First-principles data

Calculations on aqueous [Ru(NH2OH)(H2O)5]³⁺ (octahedral, doublet, ligand bound by 1 amine N, protonated at O on N; ligand, in any protonation state: hydroxylamine) with B3LYP-D4/C-PCM with 12 explicit outer waters yield an average Ru–N(amine) bond length of 2.086 Å, an average Ru–OH₂ bond length of 2.061 Å, a no. of H-bonds donated to outer H₂O of 12 and a number of H-bonds accepted from outer-shell waters of 3.

Calculations on Ru(C<sub>3</sub>H<sub>10</sub>N<sub>2</sub>)(H<sub>2</sub>O)<sub>4</sub>³⁺ (aq) (octahedral, doublet, ligand bound by 2 amine N; ligand, in any protonation state: 1,3-diaminopropane) with B3LYP-D4/C-PCM with 12 explicit outer waters yield an average Ru–N(amine) bond length of 2.079 Å, an average Ru–OH₂ bond length of 2.075 Å, a no. of H-bonds donated to outer H₂O of 9 and a number of H-bonds accepted from outer-shell waters of 1.